Calculated properties

Task: estimate the DFT-r2SCAN result for GaRh5Zr2 (Pbam).
Answer: interband contribution to ε2 at 0.5 eV 61, interband contribution to ε2 at 0.75 eV 39, interband contribution to ε2 at 1 eV 27, interband contribution to ε2 at 1.25 eV 18, interband contribution to ε2 at 1.5 eV 19 and interband contribution to ε2 at 2 eV 27

Q: What does DFT-r2SCAN give for TaCr2Na2Se6 (C2/m)?
A: The ΔEf is -1.00 eV/atom.

Task: estimate the DFT-r2SCAN result for SrSiH (R-3m).
Answer: mean Bader atomic volume of strontium 19.7 Å^3, mean Bader atomic volume of silicon 25.9 Å^3 and mean Bader atomic volume of hydrogen 14.1 Å^3

Q: What does DFT-HSE06 give for CdICl (P21/m)?
A: The computed Eg is 3.45 eV.